{"formula": "orthorhombic MoPt2Si3 (120)", "sg": "Pmc21", "xc": "DFT-r2SCAN", "Ead of H using r²SCAN [eV]": -0.69, "r2SCAN Ead(CO) [eV]": -1.80, "r2SCAN adsorption energy of H relative to that of CO [eV]": 1.11}
{"formula": "CuAsTe", "sg": "Pnma", "case": "(011) surface, slab: large", "xc": "DFT-r2SCAN", "Ead of H using r²SCAN [eV]": -0.15, "Ead of S using r²SCAN [eV]": 0.14, "r2SCAN adsorption energy of H relative to that of S [eV]": -0.29}
{"formula": "orthorhombic GdMoB4 (211)", "sg": "Pbam", "xc": "DFT-r2SCAN", "Ead of H using r²SCAN [eV]": -1.43, "r2SCAN Ead(OH) [eV]": -2.198, "r2SCAN adsorption energy of H relative to that of OH [eV]": 0.77}
{"formula": "YThPd2", "sg": "Pmc21", "case": "(102) surface, slab: large", "xc": "DFT-r2SCAN", "Ead of H using r²SCAN [eV]": -0.604, "r2SCAN Ead(CO) [eV]": -2.18, "r2SCAN adsorption energy of H relative to that of CO [eV]": 1.57}
{"formula": "Fe3Ni20B6", "sg": "Fm-3m", "case": "(111) surface", "xc": "DFT-r2SCAN", "Ead of H using r²SCAN [eV]": -0.708, "r2SCAN Ead(CO) [eV]": -1.93, "r2SCAN adsorption energy of H relative to that of CO [eV]": 1.23}
{"formula": "C49 titanium disilicide (131)", "sg": "Cmcm", "case": "slab: large", "xc": "DFT-r2SCAN", "Ead of H using r²SCAN [eV]": -0.30, "Ead of Cl using r²SCAN [eV]": -1.52, "r2SCAN adsorption energy of H relative to that of Cl [eV]": 1.22}
{"formula": "monoclinic Sc2Ti2N3 (31-1)", "sg": "C2/m", "xc": "DFT-r2SCAN", "Ead of H using r²SCAN [eV]": -0.99, "r2SCAN Ead(OH) [eV]": -2.298, "r2SCAN adsorption energy of H relative to that of OH [eV]": 1.31}
{"formula": "hexagonal GdIr3B2 (11-21)", "sg": "P6/mmm", "xc": "DFT-r2SCAN", "Ead of H using r²SCAN [eV]": -0.97, "r2SCAN Ead(CO) [eV]": -2.537, "r2SCAN adsorption energy of H relative to that of CO [eV]": 1.56}
{"formula": "orthorhombic Zr2PtSi2 (121)", "sg": "Immm", "case": "slab: large", "xc": "DFT-r2SCAN", "Ead of H using r²SCAN [eV]": -0.579}
{"formula": "tetragonal MgZr3N4 (100)", "sg": "I4/mmm", "xc": "DFT-r2SCAN", "Ead of H using r²SCAN [eV]": -0.01, "r2SCAN Ead(CH3) [eV]": 0.44, "r2SCAN adsorption energy of H relative to that of CH3 [eV]": -0.45}
{"formula": "hexagonal CoRu7 (0001)", "sg": "P-6m2", "xc": "DFT-r2SCAN", "Ead of H using r²SCAN [eV]": -0.68, "r2SCAN Ead(CO) [eV]": -2.012, "r2SCAN adsorption energy of H relative to that of CO [eV]": 1.34}
{"formula": "Ti3ZnN", "sg": "Cmcm", "xc": "DFT-r2SCAN", "remark": "−1.17 eV on another face", "Ead of H using r²SCAN [eV]": -0.804}